Formula  Symmetry  Theory  Remark  Formation energy [eV/atom]
Ir5Au  P4/mmm  HSE06  doubtful: it includes the strain energy of another functional's geometry  0.16
GeBi3O7  C2221  r2SCAN  -  -1.35
SrIn2S4 (strontium indium sulfide)  I422  LDA  doubtful: it includes the strain energy of another functional's geometry  -1.10
ScNi4Zn  F-43m  HSE06  doubtful: it includes the strain energy of another functional's geometry  -0.35